KCo3O6 (Pmm2) | r²SCAN | computed smallest direct band-gap energy Eg,dir: 0.52 eV
Y2ThNi2 (C2/m) | r²SCAN | formation energy from the elements: -0.3 eV per atom
Rb3TlCu2Nb2O2Te6 (P-1), substitutional Sb impurity at the Te site | r2SCAN, against HSE06's band edges | ionization energy of the deepest defect level, measured from the nearer band edge: 0.95 eV | acceptor transition level relative to the valence band maximum: 0.95 eV
Ti9Nb3Sn3C8As3 (Pm) | GGA-PBEsol | bulk modulus K: 140 GPa
K2AgNbS4 (Fddd) | HSE | computed smallest direct band-gap energy Eg,dir: 2.69 eV
Cs36TlBr39 (Pmm2) | r2SCAN+rVV10 | volume: 41 Å^3/atom
Cd2Be3Se4S (530) (Cmc21) | r2SCAN+rVV10 | surface energy: 0.6 J m⁻²
La2O3 (R-3c), (10-10) surface | r²SCAN | surface energy: 1.0 J m⁻²